the gas-phase reaction YCp2(NHMe) → YCp2 + NHMe by ωB97M-V//PBE0-D3(BJ) (remark: not checked against measurements) -> bond dissociation enthalpy, ΔH_298 391.6 kJ/mol, reaction Gibbs free energy at 298 K and 1 bar 337 kJ/mol, reaction Gibbs free energy at 500 K and 1 bar 298 kJ/mol, reaction Gibbs free energy at 700 K and 1 bar 261 kJ/mol
gas-phase reaction Hf(OMe)4(NHMe2) → Hf(OMe)4 + HNMe2 by ωB97M(2)//PBE0-D3(BJ) (remark: not checked against measurements) -> bond dissociation enthalpy, ΔH_298 78.8 kJ/mol
gas-phase reaction ZrF2Cl2 → ZrFCl2 + F by r2SCAN-D4//PBE0-D3(BJ) (remark: not checked against measurements) -> bond dissociation enthalpy, ΔH_298 639.3 kJ/mol
gas-phase reaction CCl2 → CCl + Cl by r2SCAN-D4//PBE0-D3(BJ) -> bond dissociation enthalpy, ΔH_298 328.6 kJ/mol